DFT results

r²SCAN+rVV10 run on AcSb [Fm-3m] finished: relative total energy of the zincblende (ZB) structure = 594 meV/atom